rev-vdW-DF2 predicts that the band of the O-H stretch of hydrogen-bonded OH bonded to Si (one mode per cell) at the reacting site before the step Hf-O-H* + Ti(OMe)4 → Hf-O-Ti(OMe)3* + MeOH (earlier: HfCl4 binds at O-H and loses Cl as HCl, then H2O replaces the grafted group's Cl with OH, releasing HCl (three times)) on OH-terminated α-cristobalite SiO2(101) with 4.9 single Si-OH groups per nm² (cell area 1.6 nm²) has a mean length of the bonds involved in the stretch of 0.994 Å.
rev-vdW-DF2 gives the band of the Si-N stretch of N bonded to two C and Si (mixed with the N-C stretch of CH3 bonded to N; one mode per cell) at the reacting site after the step Hf(NEtMe)4 → Hf(NEtMe)3* + NEtMe* on p(2×2) buckled-dimer reconstruction of clean Si(100) (cell area 1.2 nm²) (remark: the product may have lower forms) a mean length of the bonds involved in the stretch of 1.757 Å.